Task: estimate the r²SCAN+rVV10 result for Sn7CdO8 (space group Pmm2, orthorhombic).
Answer: mean density of states in a window of roughly ±0.4 eV centred on EF 0.095 states/eV per atom

Task: estimate the r²SCAN result for a Ca_La center in monoclinic VLaO4 (substitution level 1/4).
Answer: unit-cell parameter a 6.757 Å, b lattice parameter 7.271 Å, c-axis length 8.376 Å, mean dopant-site bond length (CN = 9) 2.595 Å and change in average atomic volume -0.907 %

Task: estimate the r²SCAN result for the K2HOBr (100) surface (space group P21/m, monoclinic) (d_slab = 19.0 Å).
Answer: separation of the film's two opposite outermost atomic planes 16.62 Å and minimum interatomic distance 0.968 Å

Q: What does PBEsol give for a (110)-oriented film of Zn2Mg3Sr4 (slab thickness of about 8 Å, surface indexed in the ordered cell)?
A: The mean density of states in a window of roughly ±0.2 eV centred on EF is 0.983 states/eV per atom.